Simulation summary

Formula; Symmetry; Case; Theory; Remark; Result
monoclinic Hf3ZrNi4Ga2Sb2; C2; -; DFT-PBEsol; -; average volume per atom 17.4 Å3/atom
orthorhombic IrPtCuAl3; Pmm2; -; HSE12s; -; calculated energy band gap 0.00 eV
orthorhombic Hf2Zr4MnSn2; Amm2; -; DFT-PBEsol; -; θD from elastic constants 286.4 K
trigonal AlSbSe2Te; P3m1; -; rev-vdW-DF2; -; lowest zone-centre optic mode frequency (negative when imaginary) 51.23 cm^-1
orthorhombic VFeRhPt; Pmmm; at 12 gigapascals; OFR2; doubtful; net spin moment 0.42 Bohr magnetons per atom
orthorhombic TaW3Se8; Imm2; -; GFN1-xTB (tight binding); -; average volume per atom 18.5 Å3/atom
tetragonal TaW6Ru; P4/mmm; -; DFT-PBEsol; -; "near-Fermi-level density of states (DOS, window half-width ≈ 0.2 eV) 0.704 states/eV per atom; VRH shear modulus G 129.3 GPa; E_VRH 340.1 GPa; C11 481.7 GPa; C12 218.2 GPa; C13 222.0 GPa"
trigonal CGe13Si2; P3m1; biaxially strained by -1% in the (0001) plane; DFT-r2SCAN; -; average volume per atom 20.8 Å3/atom